LiMnSe₂ (#141)
functional: r²SCAN
current spin polarization: 100 %
smallest principal value of the plasma frequency tensor: 1.49 eV
intraband plasma frequency maximised over crystal directions: 4.02 eV
ρλ figure of merit: 31.2 10⁻¹⁶ Ω m²
resistivity–mean free path product along the most favorable axis: 22.4 10⁻¹⁶ Ω m²
ρλ along the worst axis: 142.1 10⁻¹⁶ Ω m²